First-principles data

A neutral native Y interstitial in Y3Mg2 (P4/mmm) (Y-rich environment, 40 atoms per supercell) was studied in r2SCAN+SOC (remark: doubtful: it includes the strain energy of another functional's geometry), where its ΔEf equals 2.50 eV.
A neutral Ga-on-Al antisite in GaAl4Sb5 (I-4) (30-atom cell, from the pure elements) was studied in PET-OMat-S (machine-learned potential), where its ΔEf equals 0.02 eV.
A neutral Sn-on-Ag antisite in MgAgSn (F-43m) (24-atom cell, from the pure elements) was studied in r2SCAN (remark: doubtful), where its ΔEf equals 0.36 eV.
A neutral vacancy on the In sublattice (site 1 of 6) in In2NP (Cm) (36-atom supercell, elemental reference states) was studied in HSE06 (remark: doubtful: it includes the strain energy of another functional's geometry), where its ΔEf equals 4.01 eV.
Within HSE06, a neutral vacancy on the Li sublattice (site 2 of 6) in CuLi6B4O10 (P1) (42-atom supercell, elemental reference states) is found to have a ΔEf of 3.55 eV.
Within r2SCAN, a neutral V vacancy (next to 4 Mo and 4 V) in V3Mo (Fm-3m) (32-atom cell, V-rich) is found to have a ΔEf of 2.87 eV.
Within AM05, a neutral Zn-on-Ge antisite (site 3 of 3) in Ca2Zn3GaGe4 (P-4m2) (30-atom cell, from the pure elements) (remark: doubtful: it includes the strain energy of another functional's geometry) is found to have a ΔEf of 0.29 eV.
Within HSE06, a neutral vacancy on the Ge sublattice (site 3 of 3) in Ge5Se6 (C2/m) (Ge-rich environment, 33 atoms per supercell) (remark: doubtful: it includes the strain energy of another functional's geometry) is found to have a ΔEf of 0.41 eV.
Within MACE-MPA-0+D3(BJ) (machine-learned potential), a neutral vacancy on the S sublattice in thorium disulfide (Fm-3m) (S-rich environment, 48 atoms per supercell) is found to have a ΔEf of 3.08 eV.
A neutral Rh-on-Zn antisite in ZnRh2Ba (R3m) (32-atom supercell, elemental reference states) was studied in PBEsol, where its ΔEf equals 0.92 eV.
A neutral Mo-on-Ta antisite in TaNbMo4P6 (P-6m2) (48-atom cell, from the pure elements) was studied in r2SCAN+SOC (remark: doubtful: it includes the strain energy of another functional's geometry), where its ΔEf equals 0.48 eV.
Within HSE06, neutral Ar in an interstitial position in AlIrBaO6 (P312) (54-atom supercell, elemental reference states) (remark: doubtful: it includes the strain energy of another functional's geometry) is found to have a ΔEf of 2.83 eV.
A neutral vacancy on the N sublattice (site 2 of 2) in AgNaN2O4 (Fdd2) (32-atom supercell, elemental reference states) was studied in r2SCAN, where its ΔEf equals 1.28 eV.
Within HSE06, a neutral vacancy on the H sublattice in CsHSe (R3m) (36-atom supercell, elemental reference states) is found to have a ΔEf of 1.24 eV.
A neutral vacancy on the Ge sublattice (site 2 of 5) in ordered Ge2.5Si2.5C (P1) (48-atom supercell, elemental reference states) was studied in r2SCAN, where its ΔEf equals 1.17 eV.
Within PET-OMAD-S (machine-learned potential), a neutral vacancy on the Ba sublattice (13-fold site) in Al10Ba7 (R-3m) (Ba-rich environment, 34 atoms per supercell) is found to have a ΔEf of 1.63 eV.
A neutral He interstitial in Ca4Sn3GeN8 (R-3m) (32-atom cell, from the pure elements) was studied in PET-OMat-S (machine-learned potential), where its ΔEf equals 1.67 eV.
A neutral vacancy on the Sn sublattice in cadmium tin arsenide (P-4m2) (32-atom supercell, elemental reference states) was studied in HSE06 (remark: doubtful: it includes the strain energy of another functional's geometry), where its ΔEf equals 4.35 eV.
A neutral As-on-Ga antisite (next to 2 As and 2 Sb) in Al6Ga2As5Sb3 (Cm) (32-atom supercell, elemental reference states) was studied in r2SCAN, where its ΔEf equals 1.93 eV.
A neutral vacancy on the Zn sublattice (site 1 of 3) in Zn5NbZr4 (P4/mmm) (40-atom supercell, elemental reference states) was studied in PET-OMAD-S (machine-learned potential), where its ΔEf equals 1.69 eV.
Within PBEsol, a neutral native Te interstitial in ordered Hg0.875Zn0.125Te (Amm2) (32-atom supercell, elemental reference states) (remark: doubtful: the cell, or its vacuum, may be too small for this result) is found to have a ΔEf of 1.27 eV.
A neutral vacancy on the Sn sublattice in Sn4PdPt (P4/mmm) (24-atom supercell, elemental reference states) was studied in MACE-MPA-0 (machine-learned potential), where its ΔEf equals 0.92 eV.
A neutral Se-on-Te antisite (next to 3 Cd and 1 Mg) in Cd4MgSe2Te3 (Cm) (30-atom supercell, elemental reference states) was studied in r2SCAN, where its ΔEf equals -0.45 eV.
Within PBEsol, neutral Cu in an interstitial position in ScY2N3 (Cmc21) (36-atom supercell, elemental reference states) is found to have a ΔEf of 2.57 eV.